We ran optB88-vdW//r2SCAN+rVV10 on the reaction Hf(NMe2)4 → HfC8H24N4(H)* (in which the surface's O-H bond parts, with what it took from the surface in brackets; Hf(NMe2)4 = tetrakis(dimethylamido)hafnium) at a full inhibitor layer of 1-hexyne (bound by BuCCH + OH* → C6H9* + H2O; 5.0 per nm²) on a-HfO₂ with a surface OH coverage of 6.7 per nm² (1.19 nm² cell) (remark: not checked against measurements; a product has no bond to the surface, and might desorb; one patch of a glass that a learned potential made; the inhibitors move aside, over an unknown barrier) and found that its reaction energy before product desorption, relative to the separated reactants is 1.57 eV.

We ran optB88-vdW//r2SCAN+rVV10 on RuO4 adsorbed on clean Rh(111) (0.99 nm² cell) (remark: not checked against measurements; a bond of the adsorbed molecule is much longer than in the gas; its electronic state is in doubt; r2SCAN+rVV10's magnetism here may be an artefact) and found that its E_ads of the molecule (negative = bound) is -2.79 eV.

We ran transition-state theory on rev-vdW-DF2//r2SCAN+rVV10 on the reaction O-H* + MoF6 → O-MoF5* + HF on GaN(0001) with 75% of the surface Ga atoms bearing OH and 25% bearing H₂O (1.05 nm² cell, gas at 10 Pa) (remark: this method missed its lab check on sticking probabilities; a higher saddle may lie on the way; includes a surface proton's move; the polar slab has an unscreened field; the slab has a lower form) and found that its log10 of the net turnover frequency in s⁻¹ at 150 °C, neglecting competing reactions is 4.2, its log10 of the net turnover frequency in s⁻¹ at 250 °C, neglecting competing reactions is 4.2, its log10 of the net turnover frequency in s⁻¹ at 350 °C, neglecting competing reactions is 4.1 and its log10 of the net turnover frequency in s⁻¹ at 450 °C, neglecting competing reactions is 3.9.

We ran rev-vdW-DF2//r2SCAN+rVV10 on the reaction [C5HF6O2]* + Mo(CO)6 → [C5HF6O2]Mo(CO)5* + CO at a full inhibitor layer of hexafluoroacetylacetone (enol) (bound by Hhfac → C5HO2F6* + ½ H2; 2.8 per nm²) on bare TiN(100) (1.78 nm² cell) (remark: not checked against measurements; from a constrained structure, not a true saddle) and found that its apparent barrier (transition state vs. separated reactants) is 4.97 eV.

When the reaction TiBr4 → TiBr3* + Br* at a full inhibitor layer of aniline (bound by aniline → C6H6N* + ½ H2; 5.4 per nm²) on clean Cu(111) (1.48 nm² cell) is calculated with r2SCAN+rVV10 (remark: not checked against measurements; a surface atom is drawn up, over an unknown barrier; includes a rearrangement of the surface; the inhibitors move aside, over an unknown barrier), the reaction energy before product desorption, relative to the separated reactants is 0.43 eV.

When the reaction Ru(EtCp)* + H2 → RuH(EtCp)* + H* (with that H on an atom that held the fragment) on amorphous MoO3 with 4.1 OH per nm² (a model of molybdenum's native oxide), carrying the product of O-H* + Ru(EtCp)(NC4H4) → O-Ru(EtCp)* + pyrrole (1.46 nm² cell, gas at 10 Pa) is calculated with transition-state theory on optB88-vdW//r2SCAN+rVV10 (remark: not checked against measurements; from a constrained structure, not a true saddle; one patch of a glass that a learned potential made; the precursor's own reaction is doubtful; the product can fall back, so it assumes a further step that takes 1 s; with estimated vibrations), the log10 of the net turnover frequency in s⁻¹ at 150 °C, neglecting competing reactions is -11.7, the log10 of the net turnover frequency in s⁻¹ at 250 °C, neglecting competing reactions is -11.4, the log10 of the net turnover frequency in s⁻¹ at 350 °C, neglecting competing reactions is -11.2 and the log10 of the net turnover frequency in s⁻¹ at 450 °C, neglecting competing reactions is -11.1.

When the reaction Ru(tmm)(CO)3 → Ru(CO)3* + tmm* (Ru(tmm)(CO)3 = tricarbonyl(trimethylenemethane)ruthenium) on clean NiAl(110) (0.92 nm² cell, gas at 10 Pa) is calculated with transition-state theory on rev-vdW-DF2//r2SCAN+rVV10 (remark: this method missed its lab check on sticking probabilities; a higher saddle may lie on the way; the adsorbed molecule has a nearly broken bond; the product can fall back, so it assumes a further step that takes 1 s; the saddle covers only part of the step; the saddle may be that of another motion), the log10 of the net turnover frequency in s⁻¹ at 150 °C, neglecting competing reactions is 4.2, the log10 of the net turnover frequency in s⁻¹ at 250 °C, neglecting competing reactions is 2.4, the log10 of the net turnover frequency in s⁻¹ at 350 °C, neglecting competing reactions is 0.0 and the log10 of the net turnover frequency in s⁻¹ at 450 °C, neglecting competing reactions is -1.8.

We ran transition-state theory on r2SCAN+rVV10 on the reaction O-H* + Ru(EtCp)2 → O-Ru(EtCp)* + EtCpH (Ru(EtCp)2 = bis(ethylcyclopentadienyl)ruthenium) on Si₀.₅Ge₀.₅(100) with OH on each dimer's Si and H on its Ge, on alternate sides of the row (1.22 nm² cell, gas at 10 Pa) (remark: this method missed its lab check on sticking probabilities; an upper limit; one random arrangement of the alloy) and found that its log10 of the net turnover frequency in s⁻¹ at 150 °C, neglecting competing reactions is -14.9, its log10 of the net turnover frequency in s⁻¹ at 250 °C, neglecting competing reactions is -12.4, its log10 of the net turnover frequency in s⁻¹ at 350 °C, neglecting competing reactions is -10.7 and its log10 of the net turnover frequency in s⁻¹ at 450 °C, neglecting competing reactions is -9.5.

When trimethoxy(propyl)silane adsorbed on wurtzite CoO(0001) with 5.7 bridging OH per nm² (a model of native cobalt oxide) (1.40 nm² cell, gas at 10 Pa) is calculated with transition-state theory on rev-vdW-DF2//r2SCAN+rVV10 (remark: not checked against measurements; includes a rearrangement of the surface; this method nearly closes the oxide's gap), the log10 of the fractional coverage of physisorbed or chemisorbed intact molecules in equilibrium with the gas at 250 °C, not counting reactions is -7.8.

When the reaction MoCl5 → MoCl4* + Cl* at a full inhibitor layer of butanethiol (bound by BuSH → C4H9S* + H*; 3.6 per nm²) on bare CoSi2(111), ending in a Si-Co-Si trilayer (1.10 nm² cell) is calculated with optB88-vdW//r2SCAN+rVV10 (remark: not checked against measurements; from a constrained structure, not a true saddle; the adsorbed precursor is ionized, so this holds only at about one per cell), the activation energy from the adsorbed state is 0.34 eV.

When the reaction LaCp3 → C15H14La* + H* (by C-H scission; LaCp3 = tris(cyclopentadienyl)lanthanum) at a full inhibitor layer of (dimethylamino)trimethylsilane (bound by SiMe3(NMe2) → SiC5H14N* + ½ H2; 2.0 per nm²), less one molecule per cell, on clean W(110) (1.48 nm² cell) is calculated with r2SCAN+rVV10 (remark: not checked against measurements), the reaction energy before product desorption, relative to the separated reactants is -3.57 eV.

When H2 adsorbed on amorphous Ta2O5 with 4.7 OH per nm², carrying the product of O-H* + Ru(acac)2(CO)2 → O-Ru(acac)(CO)2* + Hacac (1.27 nm² cell) is calculated with r2SCAN+rVV10 (remark: one patch of a glass that a learned potential made; the precursor's own reaction is doubtful; the reference surface relaxed to a lower form; the slab has a lower form), the change in the cell's dipole moment on adsorption (positive if its positive end points outward) is 0.01 e Å, the shift in the adsorption energy due to zero-point vibrations is 0.04 eV and the molar entropy of adsorption (harmonic) at 250 °C and 1 bar is -65 J/(mol K).

When tetrakis(dimethylamido)hafnium adsorbed on a full inhibitor layer of phenol (bound by phenol → C6H5O* + H*; 1.7 per nm²) on amorphous Si₃N₄, surface groups: 4.3 NH₂/nm² + 4.3 NH/nm² (1.16 nm² cell) is calculated with r2SCAN+rVV10 (remark: not checked against measurements; one patch of a glass that a learned potential made; the slab has a lower form), the E_ads of the molecule (negative = bound) is -1.13 eV.

We ran transition-state theory on r2SCAN+rVV10 on the reaction O-H* + MoO2Cl2 → O-MoO2Cl* + HCl at a full inhibitor layer of (dimethylamino)dimethyl(octyl)silane (bound by SiMe2(nOct)(NMe2) + H* → SiC10H23* + C2H7N; 2.7 per nm²), less one molecule per cell, on a-Al₂O₃ with a surface OH coverage of 7.2 per nm² (1.11 nm² cell, gas at 10 Pa) (remark: not checked against measurements; from a constrained structure, not a true saddle; one patch of a glass that a learned potential made; the slab has a lower form; the top may be a constrained point on the way into the layer; with estimated vibrations) and found that its log10 k_fwd (k_fwd in s⁻¹, adsorbed reactant) at 400 °C is 10.7 and its log10 of the reactive uptake coefficient at 400 °C is -3.0.

We ran transition-state theory on optB88-vdW//r2SCAN+rVV10 on the reaction [C2H5S]* + Mo(CO)6 → [C2H5S]Mo(CO)5* + CO at a full inhibitor layer of diethyl sulfide (bound by Et2S → C2H5S* + C2H5*; 2.6 per nm²) on bare Mo(110) (1.54 nm² cell, gas at 10 Pa) (remark: not checked against measurements; with estimated vibrations) and found that its activation energy from the local Arrhenius slope for gaseous product desorption at 250 °C is 0.82 eV and its log10 of the desorption rate constant of the gaseous product in s⁻¹ at 250 °C is 11.1.

We ran transition-state theory on rev-vdW-DF2//r2SCAN+rVV10 on the reaction O-[C3H9Si]* + Mn(iPr-amd)2 → O-Mn(iPr-amd)* + [C3H9Si]iPr-amd (Mn(iPr-amd)2 = bis(N,N'-diisopropylacetamidinato)manganese) at a full inhibitor layer of (dimethylamino)trimethylsilane (bound by SiMe3(NMe2) + H* → SiC3H9* + C2H7N; 2.8 per nm²) on a-SiO₂ with a surface OH coverage of 4.1 per nm² (1.45 nm² cell, gas at 10 Pa) (remark: not checked against measurements; a higher saddle may lie on the way; an unconfirmed saddle; one patch of a glass that a learned potential made; the slab has a lower form; with estimated vibrations) and found that its log10 k_fwd (k_fwd in s⁻¹, adsorbed reactant) at 250 °C is -26.1.

We ran transition-state theory on r2SCAN+rVV10 on MoO2Cl2 adsorbed on a full inhibitor layer of butanethiol (bound by BuSH + OH* → C4H9S* + H2O; 5.8 per nm²), less one molecule per cell, on hydroxylated hexagonal La2O3(0001), with 10.0 OH per nm² (1.20 nm² cell) (remark: not checked against measurements; the slab has a lower form; the surface has many forms, and lower ones may exist; with estimated vibrations) and found that its log10(k_des/s⁻¹) for molecular desorption at 250 °C is 12.8.

We ran transition-state theory on HSE06-D3(BJ)//r2SCAN+rVV10 on the reaction Ru(EtCp)* + H2 → RuH* + EtCpH on hydroxylated monoclinic ZrO2(-111), with 4.5 bridging OH per nm², carrying the product of O-H* + Ru(EtCp)(dmpd) → O-Ru(EtCp)* + Hdmpd (1.33 nm² cell, gas at 10 Pa) (remark: not checked against measurements; a barrierless path may exist; from a constrained structure, not a true saddle; includes a rearrangement of the surface; with estimated vibrations) and found that its log10 k_fwd (k_fwd in s⁻¹, adsorbed reactant) at 250 °C is 10.5.

When the reaction RuO4 → RuO3(H)* + O(H)* (in which its Ru-O bond parts, with what it took from the surface in brackets) on H/4H-SiC(0001) (one H on every first-layer Si) (0.98 nm² cell, gas at 10 Pa) is calculated with transition-state theory on rev-vdW-DF2//r2SCAN+rVV10 (remark: this method missed its lab check on sticking probabilities; a structure isn't fully relaxed; on the hexagonally stacked one of this polytype's two terraces), the log10 of the net turnover frequency in s⁻¹ at 150 °C, neglecting competing reactions is -7.1, the log10 of the net turnover frequency in s⁻¹ at 250 °C, neglecting competing reactions is -3.4, the log10 of the net turnover frequency in s⁻¹ at 350 °C, neglecting competing reactions is -1.1 and the log10 of the net turnover frequency in s⁻¹ at 450 °C, neglecting competing reactions is -0.4.

When the reaction RuCp2 → Ru(C5H5)* + C5H5* (RuCp2 = bis(cyclopentadienyl)ruthenium) on clean TiC(100) (1.21 nm² cell, gas at 10 Pa) is calculated with transition-state theory on r2SCAN+rVV10 (remark: this method missed its lab check on sticking probabilities; a lower path may exist; a structure isn't fully relaxed; the path was followed in a higher electronic state; with estimated vibrations), the log10 A (s⁻¹), reaction from the adsorbed state, 250 °C is 12.2 and the log10 k_fwd (k_fwd in s⁻¹, adsorbed reactant) at 250 °C is -7.9.

We ran optB88-vdW//r2SCAN+rVV10 on tetrakis(ethylmethylamido)hafnium adsorbed on a full inhibitor layer of pyridine (bound by pyridine → pyridine*; 2.5 per nm²) on clean Ru(0001) (1.57 nm² cell) (remark: not checked against measurements) and found that its E_ads of the molecule (negative = bound) is -1.15 eV.

When H2 adsorbed on Cu2O(100) with 5.6 bridging OH per nm² (a model of copper's native oxide), carrying the product of O-H* + MoOCl4 → O-MoOCl3* + HCl (1.43 nm² cell) is calculated with optB88-vdW//r2SCAN+rVV10 (remark: not checked against measurements; the precursor's own reaction is doubtful), the E_ads of the molecule (negative = bound) is -0.12 eV.

When HfCl4 adsorbed on a full inhibitor layer of butanethiol (bound by BuSH → C4H9S* + ½ H2; 5.7 per nm²), less one molecule per cell, on clean Ir(111) (1.59 nm² cell, gas at 10 Pa) is calculated with transition-state theory on r2SCAN+rVV10 (remark: not checked against measurements; with estimated vibrations), the log10 of the fractional coverage of physisorbed or chemisorbed intact molecules in equilibrium with the gas at 250 °C, not counting reactions is -3.6.

We ran r2SCAN+rVV10 on the reaction aniline → NHPh* + H* (by N-H scission, with the H going to the surface's N) on bare cubic-phase TaN(100) with a distortion (1.54 nm² cell) (remark: this method missed its lab check on barriers; a structure isn't fully relaxed; the ideal slab's distortion is peculiar to this cell) and found that its activation energy from the adsorbed state is 1.32 eV and its apparent barrier (transition state vs. separated reactants) is -1.05 eV.

We ran transition-state theory on rev-vdW-DF2//r2SCAN+rVV10 on bis(cyclopentadienyl)ruthenium adsorbed on (110)-oriented silicon terminated with one hydrogen per topmost surface atom (1.25 nm² cell, gas at 10 Pa) (remark: not checked against measurements) and found that its log10 of the fractional coverage of physisorbed or chemisorbed intact molecules in equilibrium with the gas at 250 °C, not counting reactions is -9.0.

We ran rev-vdW-DF2//r2SCAN+rVV10 on MoCl5 adsorbed on a full inhibitor layer of butanethiol (bound by BuSH → C4H9S* + H*; 4.4 per nm²), less one molecule per cell, on clean (010) surface of orthorhombic NiSi (Pnma, b < a and b < c) (1.13 nm² cell) (remark: not checked against measurements; includes a rearrangement of the surface; the reference layer relaxed to a lower form; the slab has a lower form) and found that its E_ads of the molecule (negative = bound) is -1.57 eV.